Ta2WVP4 (P-6m2) | DFT (r2SCAN) | resistivity from phonons at 300 K (in the basal plane): 27.93 μΩ cm | resistivity from phonons at 300 K (along c): 28.64 μΩ cm | electron-phonon coupling constant λ: 0.246 | electrons' mean free path at 300 K: 9.197 nm
NbW3CN3 (P-6m2) | DFT (r2SCAN) | resistivity from phonons at 300 K (in the basal plane): 24.84 μΩ cm | resistivity from phonons at 300 K (along c): 19.07 μΩ cm | electron-phonon coupling constant λ: 0.523 | electrons' mean free path at 300 K: 6.656 nm
Ti2PtCuIn2 (P-6m2) | DFT (r2SCAN) | resistivity from phonons at 300 K (in the basal plane): 89.02 μΩ cm | resistivity from phonons at 300 K (along c): 21.69 μΩ cm | electron-phonon coupling constant λ: 0.599 | electrons' mean free path at 300 K: 2.624 nm
VMo2SiC4 (P3m1) | DFT (r2SCAN) | resistivity from phonons at 300 K (in the basal plane): 47.12 μΩ cm | resistivity from phonons at 300 K (along c): 323.1 μΩ cm | electron-phonon coupling constant λ: 0.637 | electrons' mean free path at 300 K: 4.154 nm
Mg2TiRh4In (P4/mmm) | DFT (r2SCAN) | resistivity from phonons at 300 K (in the basal plane): 7.041 μΩ cm | resistivity from phonons at 300 K (along c): 5.996 μΩ cm | electron-phonon coupling constant λ: 0.088 | electrons' mean free path at 300 K: 35.96 nm
V2PdAgS4 (P-3m1) | DFT (r2SCAN) (remark: doubtful) | resistivity from phonons at 300 K (in the basal plane): 80.25 μΩ cm | resistivity from phonons at 300 K (along c): 285.3 μΩ cm | electron-phonon coupling constant λ: 0.329 | electrons' mean free path at 300 K: 3.755 nm
TaZrCN (P63mc), on the lattice of TaNbCN | DFT (r2SCAN) | resistivity from phonons at 300 K (in the basal plane): 19.65 μΩ cm | resistivity from phonons at 300 K (along c): 60.37 μΩ cm | electron-phonon coupling constant λ: 0.428 | electrons' mean free path at 300 K: 7.420 nm
TiZn2Sb (I-4m2) | DFT (r2SCAN) | resistivity from phonons at 300 K (in the basal plane): 24.70 μΩ cm | resistivity from phonons at 300 K (along c): 36.44 μΩ cm | electron-phonon coupling constant λ: 0.338 | electrons' mean free path at 300 K: 6.268 nm
YNi2Al (P6_3/mmc) | DFT (r2SCAN) | resistivity from phonons at 300 K (in the basal plane): 11.88 μΩ cm | resistivity from phonons at 300 K (along c): 22.31 μΩ cm | electron-phonon coupling constant λ: 0.320 | electrons' mean free path at 300 K: 7.958 nm
Hf3NbC4 (P4/mmm), same cell size and shape as Hf3ZrC4 | DFT (r2SCAN) | resistivity from phonons at 300 K (in the basal plane): 31.42 μΩ cm | resistivity from phonons at 300 K (along c): 21.57 μΩ cm | electron-phonon coupling constant λ: 0.627 | electrons' mean free path at 300 K: 6.681 nm
WNbMo3 (R3m) | DFT (r2SCAN) | resistivity from phonons at 300 K (in the basal plane): 5.383 μΩ cm | resistivity from phonons at 300 K (along c): 4.789 μΩ cm | electron-phonon coupling constant λ: 0.258 | electrons' mean free path at 300 K: 17.61 nm
infinite-layer SrCuO2 (P4/mmm) | DFT-PBEsol | resistivity from phonons at 300 K (in the basal plane): 6.604 μΩ cm | resistivity from phonons at 300 K (along c): 725.0 μΩ cm | electron-phonon coupling constant λ: 0.140 | electrons' mean free path at 300 K: 22.01 nm
NiCu5 (P-6m2) | DFT-PBEsol | resistivity from phonons at 300 K (in the basal plane): 2.529 μΩ cm | resistivity from phonons at 300 K (along c): 3.879 μΩ cm | electron-phonon coupling constant λ: 0.125 | electrons' mean free path at 300 K: 28.41 nm
Nb (R-3m) | DFT-PBEsol | resistivity from phonons at 300 K (in the basal plane): 17.83 μΩ cm | resistivity from phonons at 300 K (along c): 17.49 μΩ cm | electron-phonon coupling constant λ: 1.683 | electrons' mean free path at 300 K: 2.556 nm [measured: Nb (Im-3m): resistivity = 12.5 μΩ cm (standard conditions); Nb (phase not stated): resistivity = 15.2 μΩ cm (273 K, printed as conductivity), electron–phonon coupling constant = 1.22 (single crystal, from proximity-model fit to tunnelling data, uncertainty 0.2, fit not unique, proximity electron tunnelling inversion)]
SrIrNiP2 (I-4m2), same cell size and shape as CaIrNiP2 | DFT-PBEsol | resistivity from phonons at 300 K (in the basal plane): 66.25 μΩ cm | resistivity from phonons at 300 K (along c): 27.70 μΩ cm | electron-phonon coupling constant λ: 0.521 | electrons' mean free path at 300 K: 4.656 nm
Cu3Al5 (P-6m2) | DFT-PBEsol | resistivity from phonons at 300 K (in the basal plane): 7.855 μΩ cm | resistivity from phonons at 300 K (along c): 10.55 μΩ cm | electron-phonon coupling constant λ: 0.302 | electrons' mean free path at 300 K: 15.28 nm
Y3Ir2Au (P4/mmm) | DFT-PBEsol | resistivity from phonons at 300 K (in the basal plane): 13.27 μΩ cm | resistivity from phonons at 300 K (along c): 14.27 μΩ cm | electrons' mean free path at 300 K: 10.72 nm
Lu4C2SSe (P-6m2), same cell size and shape as Sc4C2SSe | DFT (r2SCAN) (remark: doubtful) | resistivity from phonons at 300 K (in the basal plane): 36.59 μΩ cm | resistivity from phonons at 300 K (along c): 80.72 μΩ cm | electron-phonon coupling constant λ: 0.129 | electrons' mean free path at 300 K: 20.62 nm
Sc2SiSe (R-3m) | DFT (r2SCAN) | resistivity from phonons at 300 K (in the basal plane): 21.04 μΩ cm | resistivity from phonons at 300 K (along c): 26.05 μΩ cm | electron-phonon coupling constant λ: 0.134 | electrons' mean free path at 300 K: 19.09 nm
Zr2AlC (P6_3/mmc), same cell size and shape as Ti2AlC | DFT-PBEsol | resistivity from phonons at 300 K (in the basal plane): 39.56 μΩ cm | resistivity from phonons at 300 K (along c): 74.42 μΩ cm | electron-phonon coupling constant λ: 0.977 | electrons' mean free path at 300 K: 2.821 nm
BaGaSi (P-6m2) | DFT-PBEsol | resistivity from phonons at 300 K (in the basal plane): 93.79 μΩ cm | resistivity from phonons at 300 K (along c): 404.7 μΩ cm | electron-phonon coupling constant λ: 1.477 | electrons' mean free path at 300 K: 1.718 nm
IrRu (R-3m) | DFT-PBEsol | resistivity from phonons at 300 K (in the basal plane): 5.899 μΩ cm | resistivity from phonons at 300 K (along c): 6.217 μΩ cm | electron-phonon coupling constant λ: 0.495 | electrons' mean free path at 300 K: 7.371 nm
SrPt2ZnGa (I-4m2) | DFT-PBEsol | resistivity from phonons at 300 K (in the basal plane): 13.96 μΩ cm | resistivity from phonons at 300 K (along c): 16.75 μΩ cm | electron-phonon coupling constant λ: 0.398 | electrons' mean free path at 300 K: 8.972 nm
CaYPd4Al2 (P-6m2) | DFT (r2SCAN) | resistivity from phonons at 300 K (in the basal plane): 12.12 μΩ cm | resistivity from phonons at 300 K (along c): 22.46 μΩ cm | electron-phonon coupling constant λ: 0.361 | electrons' mean free path at 300 K: 8.941 nm